Simulation summary

Calculations on the reaction SiCl2(g) + CH3* → CH2(SiHCl2)* (insertion in a surface bond) at a surface Si atom on otherwise H-terminated 4H-SiC(0001) (H adsorbed on a neighbouring Si atom, 0.98 nm² slab cell) with r2SCAN+rVV10 yield a R(Si-C) in the transition-state geometry, new bond of 2.26 Å, a R(Si-H) in the transition-state geometry, new bond of 1.50 Å, a d(C–H) at the TS (bond cleaved) of 1.69 Å and a lower limit of the transition-state imaginary frequency of 1291 cm⁻¹.